DFT (r2SCAN) predicts that aluminum niobium oxide (Al3NbO6) [R-3, #148] has a bulk modulus K of 247 GPa. DFT (r2SCAN) gives Ir3 P2 Sc3 Si1 [P-62m, #189] a bulk modulus K of 201 GPa. DFT (r2SCAN) gives Ca1 I4 Li4 Se1 [I4/mmm, #139] a bulk modulus K of 19 GPa. DFT (r2SCAN) gives Ba4Mn2TaSbO11F [Cmc21] a bulk modulus K of 114 GPa. DFT (r2SCAN) predicts that calcium cobalt phosphide (Ca2Co12P7) [P-6, #174] has a bulk modulus K of 183 GPa. DFT (r2SCAN) gives Co2NiPt [Cmcm] a bulk modulus K of 227 GPa. DFT (r2SCAN) gives Co1 Cr1 Cu1 H4 Ni1 [Cm, #8] a bulk modulus K of 141 GPa. DFT (r2SCAN) gives Ca1 I3 Li3 Te1 [Pm, #6] a bulk modulus K of 13 GPa. DFT (r2SCAN) gives chromium titanium nitride (CrTiN) [P4/nmm, #129] a bulk modulus K of 189 GPa. DFT (r2SCAN) predicts that magnesium chromium oxide (Mg6CrO7) [C2/m, #12] has a bulk modulus K of 165 GPa. DFT (r2SCAN) predicts that LiMnSi [P4/nmm] has a bulk modulus K of 57 GPa. DFT (r2SCAN) predicts that the Ti-Ag compound TiAg4 [I4/m, #87] has a bulk modulus K of 111 GPa.